DFT results

a single Hf dopant replacing a host atom 3.8 Å under the Ir(100) surface was studied in rev-vdW-DF2 (remark: this method missed its lab check on pure metals; the real surface reconstructs, unlike this one), where its substitutional formation energy E_form (Hf supplied by solid hafnium, Ir removed to solid iridium) equals -2.24 eV.
Rh_Al in CuAl2(001) (θ phase, Al termination, depth 2.3 Å) was studied in RPBE on rescaled rev-vdW-DF2 geometries (remark: the same calculation in rev-vdW-DF2 missed its lab check on pure metals), where its substitutional formation energy E_form (Rh supplied by solid rhodium, Al removed to solid aluminum) equals -0.90 eV and its segregation energy relative to the equivalent site 4.7 Å below the surface (negative if this site is favored) equals -0.01 eV.
Within rev-vdW-DF2, the C_Si defect 2.6 Å beneath the Si-terminated MnP-type RhSi(011) surface (lattice constants ordered b < a < c) (remark: this method missed its lab check on pure metals) is found to have a formation energy of substitutional C at the Si site with respect to CH4(g) − 2 H2(g) and Si(s) of 4.47 eV and a segregation energy relative to the equivalent site 4.2 Å below the surface (negative if this site is favored) of -0.41 eV.
Within RPBE on rescaled rev-vdW-DF2 geometries, the Ga_Al defect 4.9 Å beneath the Al/Sc-terminated (111) surface of Al3Sc (remark: the same calculation in rev-vdW-DF2 missed its lab check on pure metals) is found to have a substitution energy E_sub with GaH3 gas minus 3/2 H2 as the Ga reservoir and solid Al as the Al reservoir of -1.24 eV.